Formula; Space group; System; Theory; Remark; Result
Co-Cu compound Co5Cu; Cm, #8; -; PBE; -; formation energy from the elements 0.07 eV atom⁻¹
Bi4Sb2Te5Se; P3m1; neutral Sb-on-Bi antisite (site 3 of 4), 36-atom cell; HSE06@PBE; doubtful: the step to a band edge, which was taken from another method's bands, may not hold here; calculated energy gap between occupied and unoccupied states 0.078 eV